First-principles data

Q: What does Stillinger-Weber (force field) give for tetragonal ordered Zn0.2Cd0.8Se0.8S0.2 (I-4)?
A: The bulk modulus is 57 GPa.

Task: estimate the PBEsol result for hexagonal Mg2Ni3In (P63/mmc).
Answer: bulk modulus 113 GPa

Q: What does SevenNet-l3i5+D3(BJ) (machine-learned potential) give for orthorhombic Ca2ZnO3 (Cmc21)?
A: The bulk modulus is 93 GPa.

Q: What does MACE-MPA-0 (machine-learned potential) give for monoclinic MnAg7AuCu2 (Cm)?
A: The bulk modulus is 93 GPa.

Task: estimate the PET-OMat-S (machine-learned potential) result for Nb2NiAl3 (P63/mmc).
Answer: bulk modulus 152 GPa

Task: estimate the PET-OMAD-S (machine-learned potential) result for triclinic In2Al3GaAs4Sb2 (P1).
Answer: bulk modulus 56 GPa

Task: estimate the SevenNet-0 (machine-learned potential) result for cubic MgHfNiCu (F-43m).
Answer: bulk modulus 126 GPa

Task: estimate the PBEsol result for cubic ZrPtZn2 (F-43m).
Answer: bulk modulus 153 GPa